Calculations on Te3SeO8 (space group P-1) with DD-r2SCANH with spin-orbit coupling yield an excess of the least direct gap over the band gap by DD-r2SCANH of 0.04 eV.

Calculations on Al3 Ga1 N4 (space group Cm) with r²SCAN yield a bulk modulus of 208 GPa.

Calculations on N10 Sc5 Zr4 (space group P-1) with r²SCAN yield a net magnetic moment of 0.00 μB/atom.

With r²SCAN, we obtain for Gd3 O24 Y13(1 1 1) (space group P1) a surface energy of 1.07 J/m2.

Calculations on Ge1 S1 Se1 (space group P2₁/c) with HSE yield a calculated band gap of 2.61 eV.

Calculations on As2 Sc3 Se1 (space group Immm) with r²SCAN yield a bulk modulus of 90 GPa.

Calculations on Ag4 Pd3(0001) (space group R-3m) with RPBE (remark: on (0001), next to Ag) yield a barrier to splitting gaseous O2 in RPBE of 1.78 eV, a transition-state energy for splitting O2 in RPBE of 1.78 eV and an energy of O2's fragments side by side in RPBE of 1.74 eV.

With r2SCAN+rVV10, we obtain for Sb2 Si1 Zr5 (space group I4/mcm) a bulk modulus of 126 GPa.

With r2SCAN+rVV10, we obtain for Zn2SeS (space group P3m1) a volume of 20.9 Å³/atom.

Calculations on Ba4 Hf1 O12 Ti3 (space group I4mm) with HSE yield a calculated band gap of 3.59 eV.

Calculations on B4 Re1 U1 (space group Pbam) with r2SCAN+rVV10 yield a shear modulus of 220 GPa and a Young's modulus of 515 GPa.

With r²SCAN, we obtain for RhPt3 (space group I4/mmm) a formation energy of -0.03 eV/atom.

With r²SCAN, we obtain for Hf1 Ir7 N16 (space group P1) a bulk modulus of 335 GPa.

With r²SCAN, we obtain for the (20-1) surface of Cu2ZnSiTe2Se2 (space group C2) an adsorption energy of whole H2 in r2SCAN of -0.25 eV.

With r²SCAN, we obtain for In1 N1 Y2 (space group Cmcm) (remark: the magnetic order is undecided) a net magnetic moment of 0.15 μB/atom.

Calculations on orthorhombic TbMnO₃ with r2SCAN+U (remark: 4f moments left out) yield a largest atomic moment of 3.34 μB, a magnetisation of 0.82 T and a lead of parallel spins over the best other order of 4 meV per magnetic atom.